Computed values

[r2SCAN] Ba2HfSe4 (P21/m): a-axis lattice constant = 7.460 Å, b-axis lattice constant = 7.299 Å, unit-cell edge length c = 9.194 Å, conventional unit-cell parameter β = 108.6 °
[r2SCAN] WIr8 (I4/mmm, No. 139), Ag_Ir (next to 11 Ir and 1 W), 1 in 24: a-axis lattice constant = 8.204 Å, unit-cell edge length c = 3.861 Å, mean dopant–neighbour distance over the 12 closest atoms = 2.781 Å, per-atom volume change ΔV/V0 = 0.635 %
[r2SCAN+D3(BJ)] Ta2CSb2 (R-3m, No. 166), Zr_Ta, 1 in 14: a-axis lattice constant = 3.233 Å, unit-cell edge length c = 32.30 Å, mean dopant–neighbour distance over the 3 closest atoms = 2.299 Å, per-atom volume change ΔV/V0 = 0.509 %
[r2SCAN] A15 Mo3Sn, Hf_Mo, 1 in 24: a-axis lattice constant = 5.109 Å, mean dopant–neighbour distance over the 14 closest atoms = 2.988 Å, per-atom volume change ΔV/V0 = 0.923 %
[r2SCAN] LaCuGa3 (Fmm2, No. 42): a-axis lattice constant = 6.047 Å, b-axis lattice constant = 6.054 Å, unit-cell edge length c = 10.41 Å, density ρ = 7.173 g/cm3, mean NN distance = 2.583 Å, average distance from Ga to its 4 nearest neighbors = 2.575 Å
[r2SCAN] HfCrAuSi2 (I-4m2): a-axis lattice constant = 3.869 Å, unit-cell edge length c = 10.77 Å, density ρ = 9.967 g/cm3, mean NN distance = 2.489 Å, average distance from Cr to its 8 nearest neighbors = 2.612 Å
[r2SCAN] ordered Cd0.75Hg0.25S (P-43m, No. 215): a-axis lattice constant = 5.900 Å
[r2SCAN] CoPt9Pd2 (P4/mmm, No. 123), Ni_Co, 1 in 4 (remark: not the ground state): a-axis lattice constant = 3.903 Å, unit-cell edge length c = 11.76 Å, mean dopant–neighbour distance over the 12 closest atoms = 2.729 Å, per-atom volume change ΔV/V0 = -0.105 %